Calculated properties

Mg5IrAg [P4/mmm] by r2SCAN (remark: metallic, and in good metals electrons carry most of the heat) => Pugh's ratio B/G 2.13, longitudinal speed of sound 4.54 km/s, shear sound velocity 2.44 km/s, average sound velocity 2.73 km/s, T_Debye 301 K, κ_L,min 0.72 W m⁻¹ K⁻¹
Cu2V7S12 [P-1] by r2SCAN => ρλ product along the least favorable axis 200 ×10⁻¹⁶ Ω m², spin polarisation of the current 100 %
TiMoGa6 [P4/mmm] by r2SCAN => reflectance dip wavelength 650 nm, reflectivity at the dip 52 %
HfAuZn2 [Cmcm] by r2SCAN (remark: metallic, and in good metals electrons carry most of the heat) => Pugh's ratio B/G 2.56, longitudinal speed of sound 4.07 km/s, shear sound velocity 2.06 km/s, average sound velocity 2.31 km/s, T_Debye 270 K, κ_L,min 0.70 W m⁻¹ K⁻¹
RbFeS2 [C2/c] by r²SCAN+rVV10 => VB1–VB2 splitting in the spin channel of the VBM 0.20 eV
Tl3Bi2TiTe6 [C2/m] by r²SCAN+rVV10 => calculated energy band gap 0.08 eV
Ca5Ag2Si2 [Cmce] by r2SCAN => 4d orbital population per Ag atom (occupied states) 9.9, band center ε_4d − E_F of occupied Ag states -5.05 eV, 3p orbital population per Si atom (occupied states) 4.0, band center ε_3p − E_F of occupied Si states -1.85 eV
MnFe3Ga2 [C2/c] by r2SCAN => density of states at the Fermi level 0.38 per eV per atom
Sr2Pt3Ga4Sn [P-4m2] by r2SCAN => EFG V_zz (Sr) 2.87 ×10²¹ V/m², Sr quadrupolar asymmetry parameter η_Q 0.55, magnitude of the Sr quadrupole coupling constant 21.1 MHz, highest pure quadrupole resonance frequency of strontium 3.43 MHz, EFG V_zz (Sn) -15.7 ×10²¹ V/m², Sn quadrupolar asymmetry parameter η_Q 0.00
TaW [Cmmm] by r2SCAN (remark: metallic, and in good metals electrons carry most of the heat) => electronic thermal conductivity from the Wiedemann–Franz law at room temperature 96 W m⁻¹ K⁻¹, Pugh's ratio B/G 3.32, longitudinal speed of sound 4.46 km/s, shear sound velocity 2.07 km/s, average sound velocity 2.33 km/s, T_Debye 271 K, κ_L,min 0.73 W m⁻¹ K⁻¹
YCdZn [P-62m] by r2SCAN => EFG V_zz (Y) -3.59 ×10²¹ V/m², Y quadrupolar asymmetry parameter η_Q 0.85, EFG V_zz (Cd) -5.19 ×10²¹ V/m², Cd quadrupolar asymmetry parameter η_Q 0.09
KOsF8 [P4/nmm] by r2SCAN => mean local plus induced spin moment per Os atom 1 Bohr magnetons
Co2Ir3Pt2 [Cmmm] by r2SCAN => Drude plasma frequency 5.77 eV, root-mean-square Fermi velocity 4.41 ×10⁵ m/s, resistivity–mean free path product (ρλ) 7.15 ×10⁻¹⁶ Ω m², minimum unscreened plasma frequency 3.05 eV, largest intraband plasma frequency 6.96 eV, ρλ product along the best axis 5.13 ×10⁻¹⁶ Ω m²
Ag4HgSi2S7 [Cc] by r2SCAN => conduction-band density-of-states effective mass 0.27 m_e, conduction-band effective DOS at room temperature 3.5e+18 cm^-3, energy separation to the next conduction band 0.48 eV, hole eff. mass 1.3 m_e, DOS effective mass m*_DOS (holes) 2.4 m_e, effective DOS N_v (T = 300 K) 9.5e+19 cm^-3
C6H16GaNO [P2_1] by HSE06 => calculated energy band gap 6.12 eV
C5H5N5O5 [C2/c] by r²SCAN+SOC => r2SCAN band gap with spin-orbit coupling 1.40 eV
VAlB4 [Immm] by r2SCAN => nearest-neighbour spacing d(B–B) 1.69 angstrom, shortest Al–B distance 2.34 angstrom, shortest V–B distance 2.35 angstrom
Na2TiCl4 [Pbam] by r²SCAN+U => Pugh's ratio B/G 2.16, longitudinal speed of sound 4.35 km/s, shear sound velocity 2.33 km/s, average sound velocity 2.60 km/s, T_Debye 273 K, κ_L,min 0.62 W m⁻¹ K⁻¹
CdB3O3(OH)5·H2O [P-1] by r²SCAN+rVV10 => 2p orbital population per O atom (occupied states) 5.0, VBM-referenced center of mass of the occupied O 2p partial DOS -3.17 eV
Ni2PdSi4 [R-3m] by r2SCAN => real dielectric function ε_1(633 nm) 3.8, imaginary part of the dielectric function at 633 nm 16
Li6ZnI8 [Fm-3m] by r²SCAN+rVV10 => shortest Zn–I distance 2.87 angstrom, shortest Li–I distance 2.96 angstrom
Cu2Au6Al [P42/mnm] by r2SCAN => Fermi-level DOS projected onto Cu 3d orbitals (per eV per Cu atom) 0.12, Fermi-level DOS projected onto Au 5d orbitals (per eV per Au atom) 0.088, Fermi-level DOS projected onto Al 3p orbitals (per eV per Al atom) 0.44
Hf6SnC [R-3] by r2SCAN => average interband ε₂ between 800 and 2500 nm 32
Rh3ZnGa2 [P4/mmm] by r2SCAN => 4p orbital population per Ga atom (occupied states) 2.1, band center ε_4p − E_F of occupied Ga states -4.48 eV
Rb2CdUTe4 [P2/m] by r²SCAN+rVV10 => Drude plasma frequency 1.14 eV, root-mean-square Fermi velocity 2.53 ×10⁵ m/s, resistivity–mean free path product (ρλ) 127 ×10⁻¹⁶ Ω m², minimum unscreened plasma frequency 0.14 eV, largest intraband plasma frequency 1.92 eV, ρλ product along the best axis 51.2 ×10⁻¹⁶ Ω m²
Ti2VRu [P4/mmm] by r2SCAN => 3d orbital population per Ti atom (occupied states) 2.9, band center ε_3d − E_F of occupied Ti states -2.08 eV, 3d orbital population per V atom (occupied states) 3.9, band center ε_3d − E_F of occupied V states -1.71 eV, 4d orbital population per Ru atom (occupied states) 7.4, band center ε_4d − E_F of occupied Ru states -2.92 eV
In7SnBi5 [Cm] by r²SCAN+rVV10 => avg. Bader charge (In) 0.10 e, avg. Bader charge (Sn) 0.05 e, avg. Bader charge (Bi) -0.15 e
Ti4GeSi7 [P-1] by r2SCAN => ρλ product along the least favorable axis 47.4 ×10⁻¹⁶ Ω m²
Y3PtAg2In3 [P-62m] by r2SCAN => magnitude of the In quadrupole coupling constant 98.3 MHz, highest pure quadrupole resonance frequency of indium 16.3 MHz
Zr3RuRh2 [P4/mmm] by r2SCAN => average volume per atom 17.5 Å³ per atom
BaNiPuSe3 [Cmcm] by r²SCAN+rVV10 => modulus of the Ni atomic spin moment with SO coupling 0.71 Bohr magnetons, modulus of the Pu atomic spin moment with SO coupling 4.40 Bohr magnetons, total spin magnetic moment with spin-orbit coupling 3.85 μB per formula unit
La8P3NSe4 [R-3m] by r²SCAN+rVV10 => volume-normalised absorption cross-section of a small spherical particle in water over 400–700 nm 7.7 μm²/μm³, volume-normalised absorption cross-section of a small spherical particle in water over 700–1350 nm 23 μm²/μm³